Compound; Space group; Theory; Formation energy from the elements [eV atom⁻¹]
Hg4AsCl4; C2/m; r2SCAN+rVV10; -0.65